Within PBEsol ΔSCF on r2SCAN+rVV10 geometries, a surface Si atom (bonded to 3 Si, and to In of the adsorbate; 1.2 Å below the adsorbate-free surface's top heavy atom; one of 2 alike) beside reacted InMe3 (split into CH3In (on Si) and 2 × CH3 (on Si)) on H/Si(100)-(2×1) (1 ML, one H per dimer atom) (0.85 nm⁻² coverage) (remark: its lab check passed, but had no case like this; other products may be lower) is found to have a Si 2p3/2 core ionization energy (relative to the vacuum level of the surface with no adsorbate, calibrated using one experimental peak) of 103.82 eV and an EB(Si 2p3/2) − EB(substrate Si 2p3/2) of -0.17 eV.
A surface Si atom (bonded to 3 Co and 2 Si, and to Cl and Zr of the adsorbate; 0.1 Å below the adsorbate-free surface's top heavy atom; one of 2 alike) beside reacted ZrCl4 (split into Cl3Zr (on Co and Si) and Cl (on Co and Si)) on bare CoSi2(111) slab whose topmost trilayer is Si–Co–Si (0.91 nm⁻² coverage) was studied in RPBE ΔSCF on r2SCAN+rVV10 geometries (remark: its lab check passed, but had no case like this; other products may be lower), where its Si 2p3/2 core-level binding energy relative to EF (calibrated against one experimental peak) equals 99.58 eV and its EB(Si 2p3/2) − EB(substrate Si 2p3/2) equals 0.08 eV.
A surface Si atom (bonded to 3 Ti, and to C and Co of the adsorbate; 0.2 Å above the adsorbate-free surface's top heavy atom) beside reacted CoCp(CO)2 (split into C5H5Co (on Si and Ti), CO (on Ti) and CO (on Si and Ti)) on TiSi2(001) (Strukturbericht C54, clean surface) (0.64 nm⁻² coverage) was studied in RPBE ΔSCF on r2SCAN+rVV10 geometries (remark: its lab check passed, but had no case like this; the thin slab distorts; the surface is metastable, as it has a lower form; other products may be lower), where its Si 2p3/2 core-level binding energy relative to EF (calibrated against one experimental peak) equals 99.28 eV and its EB(Si 2p3/2) − EB(substrate Si 2p3/2) equals 0.20 eV.
A surface Si atom (bonded to H and 3 Ge; level with the surface's top heavy atom) of (2×1)-reconstructed Si0.5Ge0.5(100) with each dimer atom capped by a single H was studied in PBEsol ΔSCF on r2SCAN+rVV10 geometries (remark: one random arrangement of the alloy), where its Si 2p3/2 XPS binding energy on the vacuum scale with single-line experimental calibration equals 104.25 eV and its EB(Si 2p3/2) − EB(substrate Si 2p3/2) equals 0.17 eV.
Within RPBE ΔSCF on r2SCAN+rVV10 geometries, a surface Si atom (bonded to 4 Ni and Si, and to Se of the adsorbate; 0.1 Å above the adsorbate-free surface's top heavy atom) beside reacted H2Se (split into Se (on Ni and Si) and 2 × H (on Si)) on clean (010) face of orthorhombic NiSi (Pnma, shortest axis b) (0.89 nm⁻² coverage) (remark: its lab check passed, but had no case like this; the thin slab distorts; the surface is metastable, as it has a lower form; other products may be lower) is found to have a Si 2p3/2 core-level binding energy relative to EF (calibrated against one experimental peak) of 99.64 eV and an EB(Si 2p3/2) − EB(substrate Si 2p3/2) of -0.03 eV.
Within RPBE ΔSCF on r2SCAN+rVV10 geometries, a Si atom (in H9NSi3; bonded to 2 H and N, and to N of the surface) of reacted trisilylamine (rearranged) on pristine TiN(100) (0.86 nm⁻² coverage) (remark: its lab check passed, but had no case like this; other products may be lower) is found to have a Si 2p3/2 core-level binding energy relative to EF (calibrated against one experimental peak) of 101.76 eV.
A surface Si atom (bonded to 3 N, and to F of the adsorbate; 1.9 Å below the adsorbate-free surface's top heavy atom) beside reacted XeF2 (split into Xe (with no bond to the surface) and 2 × F (on Si)) on amorphous Si3N4 with areal densities of 4.3 × 10¹⁴ NH2/cm² and 4.3 × 10¹⁴ NH/cm² (0.86 nm⁻² coverage) was studied in PBEsol ΔSCF on r2SCAN+rVV10 geometries (remark: its lab check passed, but had no case like this; one small patch, and a learned potential made the glass; the surface is metastable, as it has a lower form; other products may be lower), where its Si 2p3/2 core ionization energy (relative to the vacuum level of the surface with no adsorbate, calibrated using one experimental peak) equals 106.14 eV and its EB(Si 2p3/2) − EB(substrate Si 2p3/2) equals 1.03 eV.
A Si atom (bonded to H and 3 C) of gaseous trimethylsilane (SiHMe3) (gas phase, single molecule) was studied in r2SCAN ΔSCF on r2SCAN+rVV10 geometries, where its Si 2p3/2 XPS binding energy on the vacuum scale with single-line experimental calibration equals 105.97 eV, its Si 2p3/2 CLS relative to Si coordinated to 4 H in an isolated SiH4 molecule equals -1.13 eV, its initial-state contribution to the Si 2p3/2 core-level shift relative to Si bonded to 4 H in gas-phase SiH4 equals -0.65 eV and its final-state contribution to the Si 2p3/2 core-level shift relative to Si bonded to 4 H in gas-phase SiH4 equals -0.48 eV.